{"formula": "ordered Hf0.5Ti0.5NiW", "sg": "Imm2, #44", "xc": "DFT (PBEsol)", "formation enthalpy [eV atom⁻¹]": -0.10}
{"formula": "TiHgCu2SSe3", "sg": "Cm, #8", "xc": "r2SCAN meta-GGA", "formation enthalpy [eV atom⁻¹]": -0.62}
{"formula": "RhIr2Fe", "sg": "I-4m2, #119", "case": "P = 4 GPa", "xc": "r2SCAN meta-GGA", "unit-cell edge length a [angstrom]": 3.783, "lattice constant c [angstrom]": 7.535, "ρ_calc [g cm⁻³]": 16.73, "mean nearest-neighbour (NN) spacing [angstrom]": 2.670, "minimum first-shell distance around Rh [angstrom]": 2.670, "longest Rh bond length in the first coordination shell [angstrom]": 2.675}
{"formula": "Sc4Pb3O9", "sg": "R-3, #148", "case": "keeping the Ba3Sc4O9 lattice", "xc": "GW (G0W0@HSE06)", "calculated electronic band gap [eV]": 3.35}
{"formula": "SnTi3", "sg": "Pm-3n, #223", "xc": "r2SCAN meta-GGA", "νH": 0.364, "polycrystalline longitudinal sound velocity [km s⁻¹]": 5.293, "polycrystalline transverse sound velocity [km s⁻¹]": 2.446, "Debye temperature from elastic wave velocities [K]": 313.5}
{"formula": "Ta4C3Si", "sg": "Pmm2, #25", "case": "keeping the Mo4C3Si lattice", "xc": "HSE06 hybrid DFT", "calculated electronic band gap [eV]": 0.00}
{"formula": "Bi2Ag2LaSr", "sg": "P-3m1, #164", "xc": "r2SCAN meta-GGA", "formation enthalpy [eV atom⁻¹]": -0.69}
{"formula": "ScZr3Ga2", "sg": "P-4m2", "xc": "MACE-MPA-0 (machine-learned potential)", "remark": "without LO-TO splitting", "ω_max(Γ) [cm⁻¹]": 215}
{"formula": "CuMo2Nb", "sg": "P4/mmm, #123", "xc": "MACE-MPA-0 (machine-learned potential)", "lowest zone-centre optic mode frequency (negative when imaginary) [cm⁻¹]": 134.1}
{"formula": "NaBiTi2O6", "sg": "R3", "xc": "DFT (PBEsol)", "lowest zone-centre optic mode frequency (negative when imaginary) [cm⁻¹]": 101.2}
{"formula": "Mo3VZr2N6", "sg": "P312, #149", "xc": "r2SCAN meta-GGA", "near-Fermi-level density of states (DOS, window half-width ≈ 0.4 eV) [states/eV per atom]": 0.351}
{"formula": "caesium bismuth bromide perovskite", "case": "+1.5% (0001) biaxial strain", "xc": "DFT (PBEsol)", "elastic strain energy [meV per atom]": 0.995, "average of the two in-plane principal stresses (tension taken as positive) [GPa]": 0.266}